[r²SCAN] triclinic Ag5F7 [P-1]: electrons per atom (filled shells, Ag 4d) = 9.7, band centre from the valence band top (filled shells, Ag 4d) = -1.77 eV, electrons per atom (filled shells, F 2p) = 5.7, band centre from the valence band top (filled shells, F 2p) = -3.99 eV
[r²SCAN] cubic AuS8Zr4 [F-43m]: electrons per atom (filled shells, Au 5d) = 9.6, band centre from the Fermi level (filled shells, Au 5d) = -4.20 eV, electrons per atom (filled shells, Zr 4d) = 2.6, electrons per atom (filled shells, S 3p) = 4.6, band centre from the Fermi level (filled shells, S 3p) = -4.03 eV